Task: estimate the r²SCAN result for monoclinic intermetallic Pd8Pt2Ga [No. 12].
Answer: Drude plasma energy ħΩ_p 3.95 eV, rms Fermi velocity ⟨v_F²⟩^(1/2) 2.64 ×10⁵ m/s, λ × ρ0 10.4 ×10⁻¹⁶ Ω m², minimum unscreened plasma frequency 3.66 eV, largest intraband plasma frequency 4.16 eV and ρ0λ along the best axis 9.22 ×10⁻¹⁶ Ω m²